Relaxed structures from a DFT study of Ga on Al's site at the perfect basal screw dislocation in AlN (P63mc)

They can include metastable forms and reference structures, such as a clean host or a free molecule. Learned potentials proposed many of the starting structures, and made any amorphous part.

The defect in the dipole's cell (Al287GaN288, charge -1, net moment 1 μB), relaxed in r2SCAN:
576
Lattice="16.2484 -14.9327 1.5532 16.1962 14.9327 -1.5536 0 0 12.4276" pbc="T T T"
N 22.72 7.176 -0.637
Al 10.13 7.753 -0.611
Al 22.729 5.274 -0.541
Al 20.93 7.768 -0.466
N 20.933 9.668 -0.45
Al 11.941 10.22 -0.467
N 20.926 4.707 -0.36
Al 11.942 5.273 -0.39
N 11.928 7.168 -0.446
N 17.322 7.179 -0.363
Al 15.528 7.764 -0.362
N 15.529 9.658 -0.368
Al 17.322 10.253 -0.357
N 15.536 4.683 -0.279
Al 17.327 5.283 -0.287
N 17.32 12.149 -0.29
Al 15.525 12.738 -0.273
N 11.927 2.183 -0.161
Al 20.907 2.806 -0.21
N 17.319 2.196 -0.111
Al 15.531 2.786 -0.127
N 15.562 -0.299 0.123
Al 17.35 0.298 0.099
N 20.938 -0.309 0.173
Al 11.96 0.281 0.163
Al 22.707 0.313 0.236
N 3.773 2.196 0.181
Al 29.053 2.794 0.194
N 17.357 -2.784 0.289
Al 15.564 -2.197 0.268
N 25.38 2.185 0.312
N 11.965 -2.802 0.362
Al 20.96 -2.203 0.373
N 10.201 -0.316 0.356
Al 10.177 -2.203 0.51
Al 7.441 2.779 0.514
N 10.165 -5.27 0.634
Al 22.758 -4.69 0.604
N 22.743 -2.802 0.564
N 7.44 4.674 0.576
Al 25.456 5.262 0.628
N 26.385 -5.284 0.906
Al 6.533 -4.674 0.943
Al 9.225 5.263 0.946
N 9.215 7.16 0.928
Al 23.643 7.763 0.889
N 6.519 -2.773 0.967
Al 26.406 -2.267 0.972
N 26.481 -0.428 0.974
N 23.657 4.69 1.002
Al 23.669 2.785 1.063
N 20.015 7.188 1.102
Al 12.835 7.754 1.117
N 12.839 9.642 1.1
Al 20.021 10.253 1.119
N 28.201 -2.835 1.175
Al 4.728 -2.202 1.176
N 9.177 2.177 1.235
N 12.847 4.679 1.192
Al 20.017 5.292 1.191
N 14.63 7.169 1.192
Al 18.223 7.77 1.182
N 18.225 9.666 1.188
Al 14.627 10.247 1.186
Al 6.48 0.315 1.306
N 18.225 4.694 1.273
Al 14.638 5.274 1.258
N 14.628 12.141 1.264
Al 18.221 12.738 1.272
N 4.717 -0.305 1.374
N 31.776 -0.297 1.429
Al 28.166 0.285 1.356
N 14.627 2.19 1.443
N 20.003 2.198 1.386
Al 12.84 2.785 1.378
Al 18.223 2.794 1.419
Al 1.113 0.299 1.458
N 14.653 -12.735 1.67
Al 18.239 -12.138 1.698
N 12.877 -0.309 1.732
N 18.257 -0.296 1.678
Al 14.656 0.29 1.658
Al 20.047 0.306 1.691
N 28.15 2.185 1.727
N 18.259 -10.239 1.841
N 14.664 -2.79 1.838
Al 18.263 -2.193 1.834
Al 4.681 2.8 1.777
N 12.885 -10.243 1.92
Al 14.668 -9.653 1.855
Al 20.05 -9.647 1.925
N 14.665 -7.754 1.918
Al 18.259 -7.163 1.93
N 18.263 -5.268 1.92
Al 14.663 -4.686 1.919
N 20.053 -2.784 1.932
Al 12.87 -2.206 1.888
N 23.661 -0.339 1.877
Al 9.222 0.263 1.901
N 6.436 2.169 1.935
N 20.052 -7.754 2.013
Al 12.865 -7.171 1.996
N 12.872 -5.276 2.004
Al 20.06 -4.68 1.99
Al 26.33 2.728 1.996
N 9.237 -2.786 2.108
Al 23.676 -2.206 2.128
N 26.405 4.683 2.095
Al 6.506 5.262 2.118
N 9.236 -7.76 2.18
Al 23.67 -7.178 2.226
N 23.677 -5.278 2.188
Al 9.25 -4.692 2.207
Al 25.471 -4.687 2.446
N 7.452 -5.264 2.469
N 25.466 -2.79 2.513
Al 7.455 -2.199 2.51
N 10.156 4.672 2.547
N 22.713 7.19 2.46
Al 10.13 7.755 2.497
Ga 25.522 0.276 2.558
Al 22.712 5.294 2.559
Al 20.927 7.773 2.638
Al 11.928 10.241 2.64
N 3.816 -2.784 2.728
N 7.501 -0.301 2.715
N 20.916 4.705 2.741
Al 11.942 5.273 2.718
N 11.926 7.167 2.662
N 17.323 7.179 2.744
Al 15.529 7.765 2.745
N 15.53 9.659 2.739
N 20.93 9.671 2.657
Al 17.322 10.254 2.749
Al 29.078 -2.202 2.758
N 22.687 2.188 2.757
Al 10.152 2.787 2.776
N 15.536 4.684 2.828
Al 17.328 5.283 2.819
N 17.319 12.15 2.816
Al 15.524 12.74 2.833
N 29.078 -0.307 2.911
N 11.927 2.182 2.945
Al 20.922 2.804 2.894
N 2.022 -0.297 2.985
Al 3.804 0.304 2.975
Al 30.856 0.296 2.997
N 17.32 2.197 2.995
Al 15.532 2.787 2.979
N 17.339 -12.735 3.227
Al 15.547 -12.142 3.244
N 15.564 -0.298 3.229
Al 17.351 0.299 3.205
N 20.968 -0.29 3.291
Al 11.96 0.279 3.269
Al 22.762 0.335 3.347
N 3.772 2.195 3.288
Al 29.043 2.802 3.298
N 15.567 -10.243 3.394
Al 17.356 -9.649 3.402
N 17.359 -2.783 3.396
Al 15.565 -2.196 3.374
N 20.958 -10.236 3.478
Al 11.966 -9.655 3.5
N 17.359 -7.753 3.475
Al 15.564 -7.166 3.472
N 15.568 -5.27 3.473
Al 17.361 -4.679 3.465
N 11.963 -2.807 3.468
Al 20.97 -2.187 3.482
N 10.201 -0.318 3.462
N 11.963 -7.752 3.554
Al 20.963 -7.169 3.583
N 20.969 -5.273 3.56
Al 11.958 -4.703 3.566
Al 10.177 -2.206 3.616
N 25.369 2.672 3.643
Al 7.441 2.779 3.621
Al 10.15 -7.205 3.734
N 10.163 -5.288 3.743
Al 22.763 -4.676 3.718
N 22.755 -2.78 3.685
N 7.44 4.674 3.682
Al 25.437 5.121 3.733
N 22.755 -7.772 3.754
N 26.383 -5.283 4.017
N 9.214 7.161 4.035
Al 23.652 7.731 3.998
Al 6.535 -4.686 4.051
N 6.52 -2.781 4.074
Al 26.388 -2.179 4.122
N 23.575 4.774 4.13
Al 9.225 5.263 4.052
Al 23.629 2.88 4.207
N 20.017 7.19 4.21
Al 12.834 7.761 4.221
N 12.836 9.652 4.202
Al 20.019 10.255 4.226
N 28.176 -2.803 4.283
Al 4.729 -2.205 4.282
N 26.422 -0.303 4.299
N 9.177 2.176 4.341
N 12.847 4.679 4.299
Al 20.021 5.293 4.298
N 14.628 7.172 4.298
Al 18.224 7.77 4.289
N 18.224 9.666 4.295
Al 14.626 10.25 4.291
Al 6.48 0.314 4.412
N 18.226 4.697 4.381
Al 14.638 5.276 4.365
N 14.626 12.144 4.37
Al 18.22 12.739 4.378
N 4.718 -0.307 4.479
N 31.773 -0.295 4.532
Al 28.165 0.313 4.488
N 14.627 2.19 4.549
N 20.004 2.208 4.493
Al 12.84 2.784 4.484
Al 18.223 2.798 4.524
Al 1.112 0.3 4.562
N 14.643 -12.735 4.781
Al 18.239 -12.138 4.803
N 12.876 -0.311 4.837
N 18.259 -0.292 4.782
Al 14.655 0.289 4.764
Al 20.048 0.316 4.792
N 18.26 -10.239 4.947
N 14.665 -2.789 4.943
Al 18.264 -2.191 4.939
N 28.14 2.213 4.854
Al 4.681 2.799 4.883
N 12.875 -10.234 5.038
Al 14.663 -9.65 4.963
Al 20.05 -9.646 5.031
N 14.666 -7.753 5.025
Al 18.259 -7.163 5.036
N 18.264 -5.268 5.026
Al 14.664 -4.685 5.025
N 20.054 -2.782 5.035
Al 12.869 -2.209 4.993
Al 9.222 0.262 5.007
N 6.436 2.168 5.042
N 20.053 -7.753 5.119
Al 12.868 -7.166 5.097
N 12.874 -5.273 5.11
Al 20.061 -4.678 5.095
N 23.714 -0.281 5.059
Al 26.38 2.901 5.13
N 9.237 -2.79 5.213
Al 6.506 5.262 5.224
N 9.237 -7.811 5.29
Al 23.67 -7.177 5.333
N 23.676 -5.278 5.296
Al 9.248 -4.698 5.31
Al 23.68 -2.175 5.251
N 26.405 4.777 5.321
N 7.454 -5.279 5.578
Al 25.469 -4.681 5.551
N 25.456 -2.787 5.63
Al 7.455 -2.2 5.614
N 22.711 7.207 5.596
Al 10.13 7.756 5.602
N 10.157 4.672 5.653
Al 22.703 5.314 5.69
Al 20.922 7.779 5.749
Al 11.93 10.243 5.746
N 3.816 -2.782 5.835
N 7.502 -0.302 5.82
Al 25.44 0.312 5.82
Al 11.942 5.275 5.823
N 11.926 7.169 5.767
N 15.529 9.66 5.845
N 20.927 9.676 5.764
Al 29.079 -2.19 5.864
N 22.655 2.202 5.875
Al 10.152 2.786 5.882
N 15.536 4.685 5.934
N 20.912 4.718 5.864
Al 17.327 5.284 5.927
N 17.322 7.18 5.851
Al 15.528 7.766 5.851
Al 17.322 10.254 5.856
N 17.32 12.15 5.923
Al 15.525 12.74 5.94
N 29.094 -0.296 6.022
Al 20.904 2.819 6.012
N 2.021 -0.296 6.09
Al 3.804 0.304 6.081
Al 30.868 0.298 6.106
N 11.928 2.181 6.051
N 17.319 2.198 6.101
Al 15.531 2.787 6.085
N 17.34 -12.735 6.333
Al 15.55 -12.139 6.347
N 15.563 -0.298 6.335
Al 17.35 0.3 6.31
N 20.944 -0.296 6.399
Al 11.96 0.279 6.374
N 3.773 2.195 6.394
Al 29.067 2.804 6.407
N 15.569 -10.241 6.5
Al 17.358 -9.648 6.507
N 17.358 -2.782 6.5
Al 15.565 -2.196 6.48
Al 22.706 0.342 6.467
N 20.958 -10.236 6.584
Al 11.98 -9.621 6.627
N 17.359 -7.752 6.582
Al 15.564 -7.164 6.578
N 15.568 -5.269 6.579
Al 17.361 -4.678 6.571
N 11.964 -2.806 6.575
Al 20.961 -2.193 6.59
N 10.201 -0.319 6.567
N 25.4 2.208 6.628
N 11.972 -7.731 6.663
Al 20.962 -7.169 6.689
N 20.967 -5.272 6.666
Al 11.959 -4.704 6.672
Al 10.177 -2.206 6.72
Al 7.442 2.778 6.727
Al 10.15 -7.202 6.817
N 10.163 -5.285 6.846
Al 22.761 -4.674 6.823
N 22.748 -2.777 6.791
N 7.44 4.673 6.788
N 22.754 -7.773 6.86
Al 25.441 5.311 6.868
N 26.384 -5.281 7.121
N 9.213 7.158 7.139
Al 23.635 7.782 7.115
Al 6.534 -4.683 7.152
N 6.52 -2.779 7.178
Al 26.392 -2.187 7.223
N 23.652 4.713 7.222
Al 9.225 5.261 7.158
Al 23.666 2.811 7.293
N 20.014 7.194 7.321
Al 12.834 7.76 7.327
N 12.837 9.651 7.307
Al 20.02 10.255 7.334
N 28.18 -2.799 7.39
Al 4.729 -2.205 7.388
N 26.417 -0.306 7.364
N 9.178 2.176 7.448
N 12.847 4.678 7.404
Al 20.013 5.299 7.413
N 14.629 7.172 7.405
Al 18.221 7.773 7.397
N 18.224 9.668 7.402
Al 14.628 10.249 7.398
Al 6.481 0.314 7.519
N 18.223 4.697 7.491
Al 14.637 5.276 7.471
N 14.63 12.143 7.477
Al 18.222 12.738 7.485
N 4.718 -0.306 7.586
N 31.778 -0.296 7.641
Al 28.171 0.297 7.591
N 19.995 2.205 7.604
Al 12.839 2.784 7.59
Al 18.216 2.798 7.634
Al 1.116 0.3 7.67
N 14.627 2.19 7.656
N 14.657 -12.735 7.888
Al 18.24 -12.138 7.909
N 12.876 -0.309 7.944
N 18.25 -0.295 7.891
Al 14.655 0.289 7.87
Al 20.033 0.313 7.903
N 28.15 2.201 7.946
N 14.665 -2.788 8.05
Al 18.259 -2.193 8.047
Al 4.681 2.799 7.989
N 12.89 -10.234 8.148
N 18.26 -10.239 8.053
Al 14.673 -9.647 8.073
Al 20.05 -9.646 8.137
N 14.667 -7.75 8.134
Al 18.259 -7.164 8.143
N 18.262 -5.269 8.133
Al 14.665 -4.683 8.132
N 20.048 -2.786 8.142
Al 12.87 -2.206 8.098
Al 9.223 0.261 8.113
N 6.436 2.168 8.148
N 20.052 -7.753 8.225
Al 12.869 -7.16 8.21
N 12.873 -5.269 8.222
Al 20.058 -4.681 8.202
N 23.714 -0.289 8.153
Al 26.374 2.819 8.156
N 9.239 -2.784 8.319
Al 6.506 5.259 8.329
N 9.229 -7.729 8.415
Al 23.669 -7.179 8.438
N 23.676 -5.279 8.4
Al 9.25 -4.689 8.413
Al 23.677 -2.185 8.354
N 26.378 4.705 8.366
N 7.45 -5.25 8.691
Al 25.469 -4.684 8.655
N 25.457 -2.788 8.73
Al 7.454 -2.2 8.72
N 22.718 7.184 8.692
Al 10.131 7.75 8.706
N 10.156 4.671 8.76
Al 22.724 5.282 8.783
N 3.817 -2.782 8.943
N 7.502 -0.302 8.927
Al 25.443 0.289 8.915
Al 11.942 5.272 8.93
N 11.928 7.165 8.873
Al 20.927 7.773 8.857
N 20.931 9.672 8.872
Al 11.931 10.237 8.853
Al 29.083 -2.196 8.974
N 22.662 2.186 8.971
Al 10.152 2.786 8.989
N 15.535 4.684 9.041
N 20.925 4.711 8.964
Al 17.325 5.285 9.036
N 17.322 7.18 8.959
Al 15.528 7.765 8.958
N 15.531 9.658 8.951
Al 17.323 10.254 8.963
N 17.322 12.149 9.03
Al 15.528 12.739 9.047
N 29.095 -0.302 9.126
Al 20.909 2.81 9.115
N 2.025 -0.296 9.197
Al 3.806 0.305 9.188
Al 30.87 0.296 9.213
N 11.928 2.182 9.159
N 17.315 2.197 9.21
Al 15.529 2.787 9.193
N 17.344 -12.735 9.441
N 15.559 -0.299 9.443
Al 17.345 0.299 9.418
Al 15.556 -12.139 9.457
N 20.942 -0.302 9.501
Al 11.96 0.28 9.482
N 3.774 2.196 9.501
Al 29.061 2.795 9.513
N 15.573 -10.242 9.609
Al 17.36 -9.648 9.616
N 17.356 -2.784 9.608
Al 15.563 -2.196 9.588
Al 22.708 0.327 9.571
N 20.957 -10.236 9.69
Al 11.969 -9.643 9.722
N 17.36 -7.753 9.689
Al 15.565 -7.164 9.687
N 15.567 -5.269 9.687
Al 17.36 -4.68 9.678
N 11.966 -2.798 9.683
Al 20.957 -2.199 9.695
N 10.201 -0.316 9.675
N 25.4 2.192 9.677
N 11.957 -7.745 9.77
Al 20.961 -7.172 9.795
N 20.964 -5.276 9.772
Al 11.964 -4.69 9.781
Al 10.177 -2.203 9.828
Al 7.441 2.779 9.835
Al 10.159 -7.16 9.941
Al 22.758 -4.682 9.927
N 22.744 -2.786 9.891
N 7.44 4.675 9.896
N 22.753 -7.776 9.965
N 10.167 -5.262 9.959
Al 25.444 5.282 9.954
N 26.386 -5.29 10.222
N 9.215 7.159 10.247
Al 23.64 7.769 10.216
Al 6.531 -4.669 10.265
N 6.519 -2.771 10.289
Al 26.392 -2.202 10.327
N 23.658 4.694 10.323
Al 9.225 5.261 10.266
N 26.418 -0.321 10.437
Al 23.673 2.79 10.399
N 20.016 7.189 10.426
Al 12.835 7.754 10.433
N 12.841 9.642 10.411
Al 20.021 10.253 10.442
N 28.182 -2.806 10.498
Al 4.727 -2.201 10.496
N 12.846 4.678 10.512
Al 20.02 5.294 10.516
N 14.63 7.169 10.512
Al 18.223 7.77 10.504
N 18.225 9.666 10.509
Al 14.629 10.246 10.504
Al 6.48 0.316 10.626
N 9.177 2.178 10.556
N 18.227 4.696 10.596
Al 14.637 5.274 10.579
N 14.634 12.139 10.582
Al 18.221 12.738 10.593
N 4.717 -0.304 10.695
N 31.784 -0.297 10.745
Al 28.171 0.283 10.698
N 19.994 2.201 10.705
Al 12.839 2.784 10.698
Al 18.217 2.797 10.739
Al 1.119 0.3 10.776
N 14.627 2.19 10.764
N 14.654 -12.736 10.993
Al 18.242 -12.137 11.018
N 18.248 -0.297 10.996
Al 14.655 0.29 10.979
Al 20.032 0.309 11.008
N 28.146 2.188 11.048
N 12.876 -0.307 11.053
Al 4.681 2.8 11.097
N 12.88 -10.241 11.247
N 18.261 -10.239 11.161
Al 14.668 -9.651 11.177
Al 20.051 -9.647 11.245
N 14.664 -7.754 11.239
N 18.261 -5.27 11.24
Al 14.664 -4.685 11.24
N 14.664 -2.789 11.158
N 20.047 -2.79 11.248
Al 12.87 -2.203 11.208
Al 18.258 -2.195 11.154
N 23.711 -0.304 11.239
Al 9.223 0.263 11.221
Al 26.372 2.811 11.242
N 20.053 -7.755 11.332
Al 12.867 -7.167 11.316
Al 18.259 -7.164 11.251
N 12.872 -5.274 11.327
Al 20.057 -4.685 11.309
N 6.436 2.17 11.256
N 9.236 -2.779 11.428
N 26.384 4.696 11.446
Al 6.506 5.26 11.439
N 9.237 -7.748 11.509
Al 23.667 -7.187 11.543
N 23.67 -5.293 11.503
Al 9.248 -4.681 11.526
Al 23.674 -2.202 11.455
N 7.451 -5.259 11.794
Al 25.463 -4.707 11.754
N 25.447 -2.823 11.818
Al 7.454 -2.193 11.83
N 10.156 4.673 11.868
N 7.501 -0.297 12.036
Al 25.444 0.266 11.986
N 3.817 -2.783 12.05
Al 29.088 -2.2 12.082
N 22.652 2.173 12.068
Al 10.152 2.787 12.097
N 29.115 -0.308 12.223
N 2.023 -0.296 12.306
Al 3.804 0.306 12.296
Al 30.876 0.298 12.316
N 17.344 -12.735 12.547
Al 15.554 -12.14 12.564
N 15.571 -10.242 12.713
Al 17.359 -9.649 12.722
N 20.957 -10.236 12.799
Al 11.971 -9.648 12.828
N 17.359 -7.753 12.796
Al 15.563 -7.166 12.793
N 15.567 -5.271 12.794
Al 17.361 -4.68 12.786
N 11.958 -7.75 12.876
Al 20.96 -7.173 12.903
N 20.963 -5.278 12.88
Al 11.963 -4.695 12.887
Al 10.158 -7.172 13.048
N 22.754 -7.774 13.076
